Calculated properties

| formula | symmetry | system | functional | remark | result |
|---|---|---|---|---|---|
| AlTi(100) surface | P4/nmm | 8.4 Å thick film | vdW-DF-cx | doubtful: it includes the strain energy of another functional's geometry | surface energy 1.8 J/m2 |
| Al₃As₅In₂ | Cm | neutral As vacancy (V(As)) (site 1 of 5), 30-atom host supercell | DFT-r2SCAN | doubtful | total spin magnetic moment of the cell 0.334 μB; largest local magnetic moment (spin contribution) 0.034 μB |
| C₂NTa₆ | P312 | - | DFT-PBE | - | lattice parameter a 5.379 angstrom; c-axis lattice parameter 4.944 angstrom; crystal density 15.06 g/cm3; ⟨dNN⟩ 2.176 angstrom; minimum nearest-neighbour distance 2.174 angstrom |
| chalcopyrite As₂MgSi | - | neutral As vacancy (V(As)), 32-atom host supercell | DFT-r2SCAN | - | total spin magnetic moment of the cell 0.999 μB; largest local magnetic moment (spin contribution) 0.115 μB |
| BMo(110) surface | I4₁/amd | 6.6 Å thick film | DFT (LDA) | - | surface energy 3.2 J/m2 |
| post-perovskite CaIrO₃ | - | - | DFT-PBEsol | doubtful | largest local magnetic moment (spin contribution) 0.172 μB |
| GeO₈Si₂Sn | P1 | - | SevenNet-0 (machine-learned potential) | - | bulk modulus 11 GPa |
| Ge₂SiSn₃ | P3m1 | - | DFT-PBE | - | formation energy 0.1 eV/atom |